optB88-vdW//rev-vdW-DF2 run on the reaction SiHSiH* → 2 SiH* on Mo(321) (remark: the same calculation in rev-vdW-DF2 missed its lab check) finished: ETS − EIS, with the adsorbed reactant as initial state = 0.37 eV
CCSD(T)//ωB97X-D3(BJ) run on gaseous Rh(chd), name: (1,3-cyclohexadiene)rhodium (remark: not checked against measurements) finished: ionisation energy (vertical) = 5.87 eV, adiabatic ionisation potential (AIP) = 5.72 eV, EA (vertical) = 0.49 eV, adiabatic electron affinity (EA_a) = 0.57 eV, anion VDE = 0.56 eV
ωB97M-V/SMD//B3LYP-D4 run on second transition state in the aqueous cleavage of the Si-O bond of Si(OH)-O at a bridgehead of the cage Si(OSiH2O)3SiH (a cluster model of SiO2) by HF, 3 further explicit waters, etchant at 1 mol/L, associative path; at this point: Si-O breaks and H transfer finished: Wiberg bond order between the central Si and the leaving O = 0.40, IAO atomic charge at the Si centre = 1.92 e, partial charge on the leaving oxygen from intrinsic atomic orbital analysis = -0.91 e
GGA-PBEsol run on α-cristobalite SiO₂(101) slab bearing 4.9 single silanols (≡Si-OH) per square nanometer of surface, band of the skeletal bend at Si bonded to C and three O (mixed with the skeletal bend at C bonded to two C and Si; skeletal bend at CH bonded to two C; one mode per cell) at the reacting site after the step O-H* + SiPh(OMe)3 → O-SiPh(OMe)2* + MeOH, computational cell 1.6 nm² in area (remark: such values missed their lab check in r2SCAN+rVV10; the product may have lower forms) finished: harmonic normal-mode frequency = 476 cm-1
HISS run on 4H-SiC, (O_C + V_Si) complex, C_h–Si_k site pair, total magnetization 1 μ_B (q = -1) and 0 μ_B (q = -2) (remark: such values missed their lab check) finished: vertical photoluminescence energy for electron capture at charge -1 = 0.51 eV, vertical photoionization energy for electron emission from charge state -2 = 1.44 eV, Eem for hole capture at q = -2 (vertical, if radiative) = 2.24 eV, vertical absorption energy for exciting a valence band electron to the defect at charge -1 = 3.17 eV
r2SCAN+rVV10 run on layer-ordered yttrium-substituted HfO₂ in the polar oIII phase (Pca2_1, 12.5 cat.% dopant filling consecutive cation planes in turn normal to a, compensated by V_O on 3.12% of the O sublattice), Hf₂₈Y₄O₆₂ cell, zero applied stress, homogeneous P reversal with polar → spacer and spacer → polar layer transformation (remark: not checked against measurements) finished: energy barrier for polarization reversal = 65.0 meV per formula unit, ΔE between final and initial polarization states, E_final − E_initial, with dopants kept on their original sites = 39.0 meV per formula unit, ½ΔP on switching, c-axis component = 44.6 μC/cm2
r2SCAN + Boltzmann transport with a constant mean free path run on C1 Ge3 Lu5 in P6₃/mcm, after r2SCAN structural relaxation (remark: this method missed its lab check; the bands' parts of the mean Hall coefficient nearly cancel, so unequal scattering could change even its sign; so anisotropic that a polycrystal's value can lie far from the mean) finished: nH(295 K) from the magnitude of the mean Hall coefficient = 2.58 ×10²² cm⁻³, μH/λ at 295 K (mean free path λ in nm) = 0.888 cm² V⁻¹ s⁻¹
DD-r2SCAN run on α-Al₂O₃, V_Al, overall spin moment 1 μB when the defect charge is -2, 0 μB when it is -3 finished: E(−2/−3) - E_VBM = 2.97 eV, E_CBM - E(−2/−3) = 7.18 eV